Simulation summary

* quartz (SiO2) [P3221, no. 154], magnesium–lithium defect pair (Mg_Si–Li_i), spin-polarized, total moment 1 μB at charge state 0 and 0 μB at charge state -1: HISS (remark: such values missed their lab check) FWHM at 0 K of the luminescence from electron capture by a centre of charge 0 0.74 eV
* 4H-SiC [P63mc], interstitial C next to interstitial C, net spin 1 μB at charge +1 and 0 μB at charge 0: HISS (remark: such values missed their lab check) FWHM at 0 K of the luminescence from electron capture by a centre of charge +1 0.55 eV